Computed values

crystal & symmetry & system & functional & N(E) within ~0.2 eV of EF [states/eV per atom] \\
\hline
Y4RuCu2Zn & R-3m & (11-20) facet, 9.7 Å thick & DFT-HSE06 & 0.630 \\